In₄GaAs₃Sb₂(010) [Cm], 8.7 Å thick | HSE | computed smallest direct gap: 1.429 eV
IrSbS(100) [Pca2₁], 6.0 Å thick | r²SCAN | computed smallest direct gap: 0.705 eV
Cs₂SeF₄Cl₂(101) [I4/m], 5.8 Å thick | DFT-LDA | computed smallest direct gap: 3.193 eV
GaAlN₂, (010)-oriented slab, ~8 Å thick | TASK | computed smallest direct gap: 3.331 eV
KScRu2O6 [Imm2], (100) surface, 5.6 Å film | GGA-PBEsol (remark: doubtful: the gap is so narrow that the bands may be crossed or inverted) | computed smallest direct gap: 0.198 eV
In₂GaP₂As [I4̄m2] | HSEsol | computed smallest direct gap: 1.101 eV
sodium peroxide (NaO) [Immm], (010) face, 4.8 Å thick | HSE | computed smallest direct gap: 3.009 eV
ZrS2 [R-3m], sheet, 4 layers | rVV10 | computed smallest direct gap: 1.596 eV
ZrBrCl [P2₁/m] | HSE03 | computed smallest direct gap: 0.725 eV | hole mass (harmonic mean over directions): 0.910 m_e
Ca₂PbSnO₆, (010)-oriented slab, slab thickness of about 12 Å, indexed in the ordered cell, O atoms nearest the surface replaced with S | vdW-DF2 | computed smallest direct gap: 0.829 eV
ruthenium diselenide (RuSe₂) [Pa3̄], (001) face, 9.0 Å thick | HSE06@PBE | computed smallest direct gap: 1.417 eV
Ge5S2Se2Te [R3m], (11-20) surface, 7.8 Å film | HSE | computed smallest direct gap: 1.461 eV
PdZnF6 [R-3] | DFT-LDA | computed smallest direct gap: 1.615 eV
Ba₂SH₂(101̄1) [P3̄m1], 10.2 Å thick | TPSS | computed smallest direct gap: 2.570 eV
GaAl₂As₃(100) [Pmn2₁], 12.1 Å thick | optB88-vdW | computed smallest direct gap: 1.417 eV
Ge₂Si₃ [C2/c] | N12-SX | computed smallest direct gap: 2.026 eV